According to HSE03, Au₅HCl₄ (I4/mmm) (using the Au₅HBr₄ cell parameters) has a calculated minimum direct energy gap of 1.043 eV.